Computed values

r2SCAN+U run on Fe3Si4O12 (space group P-1, #2) finished: calculated least direct gap = 1.37 eV
r2SCAN+rVV10 run on Si2Se3 (space group Cmcm, #63) finished: calculated least direct gap = 1.66 eV
HSE06 run on CaBe5P4 (space group R3m) finished: calculated least direct gap = 1.79 eV
HSE06 run on BeSc2SiO6 (space group P21/c, #14) finished: calculated least direct gap = 6.75 eV
r2SCAN+U run on ZnCrO3 (space group P-1) finished: calculated least direct gap = 0.52 eV
HSE06 run on P12O25 (space group P21/m, #11) finished: calculated least direct gap = 6.18 eV
r2SCAN+U run on Cr3WO6 (space group R-3, #148) finished: calculated least direct gap = 2.51 eV
HSE06 run on Ba2PtO2 (space group I4/mmm, #139) finished: calculated least direct gap = 1.62 eV
HSE06 run on ordered GaAs0.25P0.75 (space group P-43m, #215) finished: calculated least direct gap = 1.95 eV, density = 4.42 g/cm³, energy above competing phases = 8 meV/atom
r2SCAN+rVV10 run on Mg2Fe2Se5 (space group C2/m, #12) finished: calculated least direct gap = 0.52 eV
HSE06 run on SiCN2 (space group Pmn21, #31) finished: calculated least direct gap = 3.63 eV
HSE06 run on kesterite-type Cu2ZnSiS4 finished: calculated least direct gap = 2.99 eV; vs expt.: Cu2ZnSiS4 (wurtz-stannite, Pmn21): smallest direct gap 3.32 eV (300 K)
r2SCAN+U+rVV10 run on CoNbF6 (space group R-3, #148) finished: calculated least direct gap = 0.84 eV
r2SCAN run on Ba3YWAs5 (space group C2/c, #15) finished: calculated least direct gap = 0.85 eV
HSE06 run on Na2Li2AgCl5 (space group Immm) finished: calculated least direct gap = 4.88 eV
r2SCAN run on Cu3Zn2O5 (space group P-1, #2) finished: calculated least direct gap = 0.77 eV
HSE06 run on Tl2BaGeTe4 (space group P-421c, #114) finished: calculated least direct gap = 1.15 eV
r2SCAN+U run on CuFeSc2O5 (space group P-6m2) finished: calculated least direct gap = 1.55 eV
r2SCANh run on Pb5(PO4)2(P2O7) (space group R-3m, #166) finished: calculated least direct gap = 4.63 eV, density = 6.81 g/cm³, energy above competing phases = 93 meV/atom
HSE06 run on Li5Cd4Al2VS12 (space group P2, #3) finished: calculated least direct gap = 1.91 eV
r2SCAN run on BiOsTcO6 (space group P-31c) finished: calculated least direct gap = 1.28 eV
r2SCAN+rVV10 run on Bi2IrSe5 (space group P-1, #2) finished: calculated least direct gap = 0.25 eV
r2SCAN+rVV10 run on CuO (space group P42/mmc, #131) finished: calculated least direct gap = 0.83 eV
PBE0 run on zircon-type HfSiO4 finished: calculated least direct gap = 8.39 eV, calculated band gap with spin-orbit coupling = 8.01 eV, density = 6.94 g/cm³, energy above competing phases = -24 meV/atom; vs expt.: density 6.97 g/cm³ (hafnon (zircon type)); HfSiO4 (amorphous): band gap 6.0 eV